Calculated properties

| compound | system | theory | quadrupole splitting ΔEQ of Ir [mm/s] | main component Vzz of the EFG tensor at Ir [×10²¹ V/m²] | Ir-site field-gradient asymmetry parameter |
|---|---|---|---|---|---|
| double perovskite Gd₂MgIrO₆ | 193Ir nuclear gamma resonance (NGR) spectrum | r2SCAN | -4.42 | -28.5 | 0.20 |